[r2SCAN+rVV10] bulk body-centred tetragonal (P42/mnm) ZnO (remark: not checked against measurements): volume per cation = 24.54 Å³, total energy minus that of bulk wurtzite (B4, P63mc) = 76.7 meV per cation